DFT results

Calculations on a nitrogen–nitrogen defect pair (N(O)–N(O)) in rutile SnO2 (space group P42/mnm) (charge -1, spin 1/2, about Cs symmetry, nucleus: Sn with 6 O at 2.04 to 2.07 Å, 4.7 Å from the atom with the most spin) with HSE06 hybrid DFT (remark: the isotropic part lacks core polarization) yield a ¹¹⁹Sn isotropic hyperfine parameter of 22.7 MHz and an A_dip(¹¹⁹Sn) (A∥ = A_iso + 2A_dip) of 0.60 MHz.